| formula | symmetry | system | functional | result |
|---|---|---|---|---|
| W2Al | #139 | - | DFT-LDA | density of electronic states g(E) within roughly 0.2 eV on either side of the Fermi level 0.709 states/eV per atom; mean carrier speed at the Fermi energy 3.862 10⁵ m/s |
| ScNiPdIn | #216 | - | HSE | density of electronic states g(E) within roughly 0.2 eV on either side of the Fermi level 0.423 states/eV per atom; mean carrier speed at the Fermi energy 7.464 10⁵ m/s; Voigt–Reuss–Hill shear modulus 47.09 GPa; Hill-averaged Young's modulus 125.7 GPa; Poisson's ratio (Voigt–Reuss–Hill average) 0.335; polycrystalline longitudinal sound velocity 4.806 km s⁻¹ |
| ReRh2 | #63 | biaxially strained by -1% in the (010) plane | HSE | density of electronic states g(E) within roughly 0.2 eV on either side of the Fermi level 0.438 states/eV per atom; strain energy per atom 6.285 meV atom⁻¹; average in-plane stress (tensile positive) -7.543 GPa |
| WP2 | C2/m | -3% uniaxial strain along [100] | vdW-DF-cx | density of electronic states g(E) within roughly 0.2 eV on either side of the Fermi level 0.279 states/eV per atom |
| Hf2CS | #166 | - | OFR2 | density of electronic states g(E) within roughly 0.2 eV on either side of the Fermi level 0.309 states/eV per atom; mean carrier speed at the Fermi energy 4.058 10⁵ m/s |
| HfAgZn2 | #225 | - | HSE | density of electronic states g(E) within roughly 0.2 eV on either side of the Fermi level 0.379 states/eV per atom; mean carrier speed at the Fermi energy 6.544 10⁵ m/s; Voigt–Reuss–Hill shear modulus 39.68 GPa; Hill-averaged Young's modulus 105.8 GPa; C11 134.6 GPa; C12 91.73 GPa |
| MAX-phase Ti2CGe | - | biaxially strained by +0.5% in the (10-10) plane | GGA-PBEsol | density of electronic states g(E) within roughly 0.2 eV on either side of the Fermi level 0.395 states/eV per atom; strain energy per atom 0.717 meV atom⁻¹; average in-plane stress (tensile positive) 1.725 GPa |
| Ti2AlC | #166 | biaxially strained by -0.5% in the (11-20) plane | GGA-PBEsol | density of electronic states g(E) within roughly 0.2 eV on either side of the Fermi level 0.367 states/eV per atom; mean carrier speed at the Fermi energy 3.969 10⁵ m/s; strain energy per atom 0.723 meV atom⁻¹; average in-plane stress (tensile positive) -1.676 GPa |
| ScNiCuAl | #216 | - | mBEEF | density of electronic states g(E) within roughly 0.2 eV on either side of the Fermi level 0.553 states/eV per atom; mean carrier speed at the Fermi energy 4.995 10⁵ m/s |
| SnSe2 | R-3m | - | rVV10 | density of electronic states g(E) within roughly 0.2 eV on either side of the Fermi level 0.275 states/eV per atom; mean carrier speed at the Fermi energy 2.776 10⁵ m/s |
| V2MoTe6 | #12 | [010] axis strained uniaxially by -2.25% | HSE06+D3(BJ) | density of electronic states g(E) within roughly 0.2 eV on either side of the Fermi level 0.261 states/eV per atom; strain energy per atom 4.942 meV atom⁻¹; tension-positive uniaxial stress -3.005 GPa |
| C40 VSi2 | - | biaxially strained by +2% in the (11-20) plane | MS0 | density of electronic states g(E) within roughly 0.2 eV on either side of the Fermi level 0.554 states/eV per atom; strain energy per atom 14.88 meV atom⁻¹; average in-plane stress (tensile positive) 8.822 GPa |
| SrCdZn2Sn | Imm2 | - | DFT-LDA | density of electronic states g(E) within roughly 0.2 eV on either side of the Fermi level 0.368 states/eV per atom |
| NbRuNiAl | #119 | at 8 GPa | GGA-PBEsol | density of electronic states g(E) within roughly 0.2 eV on either side of the Fermi level 0.625 states/eV per atom; mean carrier speed at the Fermi energy 2.380 10⁵ m/s |
| LiAu5Al | P4/mmm | - | r²SCAN+SOC | density of electronic states g(E) within roughly 0.2 eV on either side of the Fermi level 0.283 states/eV per atom |
| Pt5Au | #123 | biaxially strained by +2.4% in the (001) plane | DFT-LDA | density of electronic states g(E) within roughly 0.2 eV on either side of the Fermi level 1.403 states/eV per atom; average in-plane stress (tensile positive) 2.863 GPa |
| NbO | #221 | [111] axis strained uniaxially by +0.5% | GGA-PBEsol | density of electronic states g(E) within roughly 0.2 eV on either side of the Fermi level 0.375 states/eV per atom; strain energy per atom 0.287 meV atom⁻¹; tension-positive uniaxial stress 1.497 GPa |
| Ir2ZnGe | Fm-3m | - | rSCAN | density of electronic states g(E) within roughly 0.2 eV on either side of the Fermi level 0.375 states/eV per atom; mean carrier speed at the Fermi energy 3.605 10⁵ m/s |
| PtAg5 | #123 | - | GGA-PBEsol | density of electronic states g(E) within roughly 0.2 eV on either side of the Fermi level 0.341 states/eV per atom; directionally averaged bare plasma frequency 7.463 eV; ω_p (basal plane) 7.780 eV; c-axis Drude plasma frequency 6.784 eV; ⟨ρλ⟩ (orientational average) 9.338 10⁻¹⁶ Ω m²; bulk resistivity × MFP, basal plane 8.345 10⁻¹⁶ Ω m² |
| Rh2In3 | #164 | - | GGA-PBEsol | density of electronic states g(E) within roughly 0.2 eV on either side of the Fermi level 0.643 states/eV per atom; Voigt–Reuss–Hill shear modulus 48.23 GPa; Hill-averaged Young's modulus 129.0 GPa; C11 197.4 GPa; C12 101.1 GPa; C13 86.29 GPa |
| AuAg | P-6m2 | - | TPSS | density of electronic states g(E) within roughly 0.2 eV on either side of the Fermi level 0.296 states/eV per atom; mean carrier speed at the Fermi energy 12.51 10⁵ m/s |
| Ag8Al | I4/mmm | +3% biaxial strain in the (110) plane | DFT-LDA | density of electronic states g(E) within roughly 0.2 eV on either side of the Fermi level 0.285 states/eV per atom |
| CuAl5 | #47 | with the lattice vectors of AgAl5 | HSE | density of electronic states g(E) within roughly 0.2 eV on either side of the Fermi level 0.296 states/eV per atom |
| LuTiAl6 | P4/mmm | - | r²SCAN | density of electronic states g(E) within roughly 0.2 eV on either side of the Fermi level 0.330 states/eV per atom |